Simulation summary

Crystal  Symmetry  System  Method  Remark  Result
the reaction O3* → O2* + O* on Ru(10-15) precovered with 2.2 tmm per nm²  -  1.35 nm² cell, tmm: trimethylenemethane  RPBE//rev-vdW-DF2  not checked against measurements; an adsorbed state may be short-lived; it may split as it lands; the layer rearranges into a lower form than its reference; the layer has a lower arrangement that the search missed; the search may have missed a lower arrangement of the layer  energy change of the surface reaction, each species adsorbed on its own -3.07 eV
AlCu  No. 12  interstitial H atom next to a Cu vacancy, vacancy on the 4i Cu site whose nearest neighbor is Al at 2.38 Å, cell with β = 125°  PBEsol + defect scattering theory  not checked against measurements  orientationally averaged specific residual resistivity (dilute limit) 5.68 μΩ cm per at.%
gaseous BH2(SiMe3)  -  name: (trimethylsilyl)borane  G0W0@ωB97X-D3(BJ)//ωB97X-D3(BJ)  -  EB of occupied level 7 (numbered from the HOMO, degenerate levels grouped) 15.3 eV; EB of occupied level 8 (numbered from the HOMO, degenerate levels grouped) 17.5 eV
neutral Si–N hydrolysis of Si(NH2)2(OH)-NHSiH3 (Si3N4 cluster model) in water  -  4 further explicit waters, in pure water, associative path  ωB97M-V/SMD//B3LYP-D4  this method missed its lab check; the change with temperature is unreliable; ωB97M-V's Si-N barriers are far below those from measured etch rates  Δ‡G at 80 °C (greatest increase from the reactants or any preceding local minimum) 69.7 kJ/mol; log10 of the per-bond transition state theory rate in s⁻¹ at 80 °C in pure H2O 2.6; Δ‡G at 160 °C (greatest increase from the reactants or any preceding local minimum) 86.5 kJ/mol; log10 of the per-bond transition state theory rate in s⁻¹ at 160 °C in pure H2O 2.5
atomic O adlayer on Si/Ti-terminated Ti5Si3(0001)  -  1.44 nm² cell  rev-vdW-DF2  the surface itself rearranges; the program warned about an electronic state; may be far too high, as forms that rebuild the surface were set aside  work function at a coverage of 19.4 per nm² 5.38 eV; q_Bader per adsorbate (average, 19.4 nm⁻²) -1.39 e
ZrN  Fm-3m  Ni on Zr's site at the coherent twin boundary through the cations on (111)  DFT-r2SCAN  -  Bader charge of Ni at the site nearest the fault plane 0.31 e; nearest-neighbor distance of Ni on the site nearest the fault plane 2.032 Å; net atomic charge of Ni from Bader analysis, far from the fault 0.36 e; Ni nearest-neighbour distance far from the fault plane 2.001 Å; relaxation volume far from the fault -0.7 Å3
amorphous mixed oxide of indium, gallium and zinc in the atomic proportions 1:4:1  -  O atom (bonded to 2 In and 1 Ga; 2.61 Å from the defect) at an O vacancy holding two H (charge +2; as one H on metal and a hydroxyl; the missing O was bonded to 3 Ga; nearest metals Ga at 1.5 Å, Zn at 2.9 Å, Ga at 3.0 Å, Ga at 3.0 Å and Ga at 3.0 Å)  LAK on r2SCAN geometries  such values missed their lab check; a learned potential made the glass; includes a lasting rearrangement of the glass  ¹⁷O quadrupole coupling constant (C_Q) 5.16 MHz
4H-SiC (P63mc) with V on 6.25% of the Si sites (3.0×10²¹ cm⁻³)  -  periodic array of neutral dopants, site beside 4 C (quasi-cubic), at the undoped r2SCAN lattice, no spin-orbit coupling  TASK on r2SCAN geometries  not checked against measurements; one dopant per cell can't show mixed charge states  number of free charge carriers in the host bands per impurity atom 0.00
hexagonal lanthanum oxide  No. 164  N substituting for O, net spin 2 μB at charge +3 and 1 μB at charge +2  HISS  one charge is never the lowest (negative U); this method missed its lab check  (3+/2+) thermodynamic transition level above the valence band edge 2.08 eV; (3+/2+) thermodynamic transition level below the conduction band edge 3.81 eV
a shorted capacitor of wurtzite AlN (0001) on Pt(111) and under Ti-ended TiN(111)  -  8 cation planes thick, fcc Pt and rock-salt TiN strained to fit the film, abrupt single-domain model, polarized toward the top interface  PBEsol on r2SCAN+rVV10 geometries  the same calculation in HSE06 missed its lab check; an electrode reconstructed  electron injection barrier at the electrode from which the polarization points away 2.96 eV; electron Schottky barrier height with polarization pointing toward the interface 2.15 eV; φBp at the interface where P points from the electrode into the film 1.24 eV; hole Schottky barrier height with polarization pointing toward the interface 2.05 eV
HF-exposed β-Si3N4(10-10) with 4.5 NH2/nm² and 4.5 NH/nm², after 0.8 HF/nm² had adsorbed  -  1.32 nm² cell  r2SCAN+rVV10  -  back-bond scission count per cell 0
clean NiSi(010) slab (Miller indices referred to the Pnma cell with b shortest)  -  Cl atom (bonded to P) of intact adsorbed PCl3, coverage 0.89 per nm²  PBEsol ΔSCF on r2SCAN+rVV10 geometries  not checked against measurements; the thin slab distorts; the surface is metastable, as it has a lower form; at best metastable, as a reacted form is lower  Cl 2p3/2 BE shift (after adding the work function of the surface without adsorbates, reference: Cl attached to P in PCl3 vapor) -2.97 eV